non-crystalline SiO$_{2}$ with 4.1 surface OH groups per square nanometer, reaction O-H* + Hf(NMe2)4 → O-Hf(NMe2)3* + HNMe2 (Hf(NMe2)4 = tetrakis(dimethylamido)hafnium) at a full inhibitor layer of octylphosphonic acid (bound by OctPO3H2 + OH* → PC8H18O3* + H2O; 4.1 per nm²), less one molecule per cell,, at a gas pressure of 10 Pa, in a 1.45 nm² simulation cell
functional: transition-state theory on optB88-vdW//r2SCAN+rVV10
remark: not checked against measurements; an unconfirmed saddle; one patch of a glass that a learned potential made; the reference layer relaxed to a lower form; the slab has a lower form; with estimated vibrations
decadic logarithm of the rate coefficient in s⁻¹ for reaction out of the adsorbed state at 250 °C: 0.3